We ran LDA on zincite (zinc oxide) (+2.25% isotropic strain within the (0001) plane) and found that its calculated minimum direct band gap is 1.068 eV. Experimentally, unstrained ZnO (wurtzite, P63mc) has a band gap of 3.2 eV.
When AlBN₂ [Cm] ((001) biaxial strain, ε∥ = +1%, ε⊥ = 0) is calculated with HSE06@PBE, the calculated minimum direct band gap is 4.756 eV.
When K₂SrC₂O₆ [R3̄m] (lattice fixed to that of K₂CaC₂O₆) is calculated with HSE06@PBE, the calculated minimum direct band gap is 6.115 eV.
When cubic boron arsenide (+3% isotropic strain within the (001) plane) is calculated with PBE0@PBE, the calculated minimum direct band gap is 4.217 eV. As measured, unstrained BAs (F-43m) has a smallest direct gap of 4.12 eV (298 K, ellipsometry).